Calculated properties

| crystal | symmetry | case | functional | surface formation energy [J m⁻²] |
|---|---|---|---|---|
| WMo5(1 0 0) slab | #10 | 8.1 Å film | EAM (force field) | 2.83 |